## Nb2WS6 (C2/m), sheet, 1 layer
HSE06+D3(BJ) results
remark: doubtful
mean density of states in a window of roughly ±0.2 eV centred on E_F: 0.216 states/eV per atom

## MoNbSi (P6̄2m)
HSE06 results
mean density of states in a window of roughly ±0.2 eV centred on E_F: 0.275 states/eV per atom